First-principles data

Task: estimate the DD-PBE0 result for two H at a single O vacancy site in amorphous In Zn oxide with In and Zn in the atomic ratio 5:1 (Fermi level at the conduction band minimum, against ½O2 and ½H2) (remark: a learned potential made the glass; not checked against measurements).
Answer: standard deviation of the defect formation energy across sites (q = +2) 0.36 eV and standard deviation of the defect formation energy across sites (q = 0) 0.40 eV

Q: What does r²SCAN on HSE06 geometries give for the Sn_Si-B_Si associate in quartz (SiO₂) (space group P3₂21, trigonal) (charge 0, spin 1/2, about C1 symmetry, nucleus: O with 1 B at 1.50 Å and 1 Sn at 1.97 Å, with the most spin) (remark: in a test radical the isotropic part was over 25% off the all-electron value)?
A: The Fermi contact hyperfine coupling a_iso of ¹⁷O is -77.3 MHz and the anisotropic ¹⁷O hyperfine coupling constant b (A∥ = a + 2b) is -81.8 MHz.

Task: estimate the HSE06 result for Sc5Re2C7 (space group Cmmm) (r2SCAN structure, axes c < a < b).
Answer: vF (Fermi-surface average) 6.10 ×10⁵ m/s

Task: estimate the RPBE//rev-vdW-DF2 result for the reaction CpH* → (Cp)* + H* on N-terminated ε-TaN(10-11) (remark: not checked against measurements).
Answer: surface reaction energy ΔE, each adsorbate in its own cell -0.47 eV

Q: What does B3LYP-D4/C-PCM give for Si–O bond cleavage in the silicon oxynitride cluster model Si(NHSiH₃)₂(OH)-OSiH₃ by OH⁻ in aqueous solution (3 further explicit waters, etchant at 1 mol/L, associative path) (remark: this method missed its lab check)?
A: The free energy difference at 25 °C between the two points that fix the ωB97M-V barrier (upper minus lower) is 52.1 kJ mol⁻¹.

Task: estimate the PBEsol result for randomly distributed C interstitials in RhAl (space group Pm3̄m, cubic) (2.8 per 100 lattice sites) (remark: a cell changed shape, which a film might not allow).
Answer: volumetric mass density 8.06 g cm⁻³ and ΔV/V0 vs. the defect-free crystal with equal site count (uncertainty ≥ 0.5 percentage points) 2.6 %

Task: estimate the PBEsol result for wurtzite-structure AlN with 8.33% of its cation sites occupied by B ((0001) film at +2% biaxial strain, one quasi-random Al44B4N48 cell, single domain) (remark: not checked against measurements).
Answer: e33 2.00 C/m2, e31 -0.50 C/m2, e15 -0.13 C/m2 and e31,f -1.21 C/m2

Q: What does PBEsol give for polar orthorhombic (Pca21) Hf₀.₅Zr₀.₅O₂ with Ca on 9.38% of the cation sites and compensating vacancies on 4.69% of the O sites (stress-free, one quasi-random Zr15Hf14Ca3O61 cell, lowest unconstrained path found for polarization reversal in 32 formula units) (remark: not checked against measurements; a more distorted form of the stress-free polar phase is lower)?
A: The transition-state energy for polarization switching, relative to the initial polar state is 0.5 meV per formula unit.